Compound  Space group  Method  Result
Zr5TaC6  C2/m  r2SCAN  Drude plasma frequency calculated with r2SCAN 4.46 eV; r2SCAN resistivity of a square wire of width 8 nm at 300 K 41.8 μΩ-cm; ρph(77 K) from Ziman's formula with r2SCAN 1.33 μΩ-cm; Drude relaxation time at 300 K 14.0 fs; r2SCAN phonon-limited TCR at 300 K 0.491 % per K; maximum-to-minimum directional resistivity ratio from the r²SCAN functional 1.07
SbAs2Se6  C2/c  r2SCAN  Drude plasma frequency calculated with r2SCAN 2.11 eV; r2SCAN resistivity of a square wire of width 8 nm at 300 K 148.8 μΩ-cm; ρph(77 K) from Ziman's formula with r2SCAN 54.21 μΩ-cm; Drude relaxation time at 300 K 4.43 fs; r2SCAN phonon-limited TCR at 300 K 0.342 % per K; maximum-to-minimum directional resistivity ratio from the r²SCAN functional 5.47
IrCuAl2  Cmme  r2SCAN  Drude plasma frequency calculated with r2SCAN 1.93 eV; r2SCAN resistivity of a square wire of width 8 nm at 300 K 72.7 μΩ-cm; ρph(77 K) from Ziman's formula with r2SCAN 3.38 μΩ-cm; Drude relaxation time at 300 K (r2SCAN) 52.4 fs; temperature coefficient of the phonon-limited resistivity at 300 K 0.386 % per K; maximum-to-minimum directional resistivity ratio from the r²SCAN functional 1.52
HfZr2Si2  P4/mbm  the bands' velocities (r2SCAN, with PBEsol's spin-orbit correction)  Drude plasma frequency calculated with r2SCAN 3.31 eV